First-principles data

1. CaMg2N2O8 (P-3): DFT (PBEsol) (remark: doubtful) hole mass (harmonic mean over directions) 3.344 m_e
2. GaAl4N5 (I-4): DFT (r2SCAN) (remark: doubtful) hole mass (harmonic mean over directions) 0.643 m_e
3. CsIrSe2 (R-3m): MGGAC hole mass (harmonic mean over directions) 0.855 m_e
4. B4 N3 P1 (Imm2): rVV10 hole mass (harmonic mean over directions) 0.758 m_e, highest zone-centre vibration of the computed cell 1257 cm⁻¹
5. Ag1 F6 Pb1 Rb1 (P312): optB88-vdW (remark: doubtful: it relaxed to a cell whose proportions differ from the given one's by over 8%) hole mass (harmonic mean over directions) 8.088 m_e
6. ScIn2N3 (P-3m1): DFT (PBEsol) hole mass (harmonic mean over directions) 0.401 m_e, shear modulus (Hill average) 110.0 GPa, Young's modulus (Hill average) 276.9 GPa, elastic constant C11 367.1 GPa, elastic constant C12 113.4 GPa
7. Al1 Hf1 Ir1 Mg1 (F-43m): DFT (LDA) hole mass (harmonic mean over directions) 0.616 m_e, median energy of the optical transitions 3.221 eV
8. Ga3 I3 Se1 Te2 Zn3 (P31m): r2SCAN+D3(BJ) hole mass (harmonic mean over directions) 0.371 m_e
9. SrAu2O2 (I41/amd): DFT (r2SCAN) hole mass (harmonic mean over directions) 0.360 m_e
10. B1 Ca2 H1 N2 (R-3m): DFT (LDA) (remark: doubtful) hole mass (harmonic mean over directions) 6.293 m_e
11. Ca2 Sr1 Te3 (P-3m1): optB88-vdW hole mass (harmonic mean over directions) 0.328 m_e
12. H1 K3 S1 (Pm-3m): DFT (r2SCAN) hole mass (harmonic mean over directions) 1.349 m_e, shear modulus (Hill average) 14.25 GPa, Young's modulus (Hill average) 34.45 GPa, elastic constant C11 49.48 GPa, elastic constant C12 4.80 GPa